Computed values

LiTaSe3 [R3c, #161] | HISS+SOC | calculated band-gap energy: 1.3 eV